HSE06 gives a substitutional Pd impurity at the Al site in AlN (charge +1, spin 1, about C3v symmetry, nucleus: Al with 4 N at 1.88 to 1.98 Å, 4.82 Å from the atom with the most spin) (remark: the isotropic part lacks core polarization) a principal ²⁷Al hyperfine coupling of smallest magnitude of -0.06 MHz, an aluminum-27 A-tensor principal value ranked second by magnitude of -0.06 MHz and a principal ²⁷Al hyperfine coupling of largest magnitude of 0.57 MHz.
HSE06 gives interstitial Ir in alpha-Al2O3 (R-3c) (charge +2, spin 1/2, about Ci symmetry, nucleus: Al with 6 O at 1.81 to 2.09 Å, 2.87 Å from the atom with the most spin, mean of 2 alike) (remark: the isotropic part lacks core polarization) a principal ²⁷Al hyperfine coupling of smallest magnitude of -1.71 MHz, an aluminum-27 A-tensor principal value ranked second by magnitude of -3.51 MHz and a principal ²⁷Al hyperfine coupling of largest magnitude of -3.86 MHz.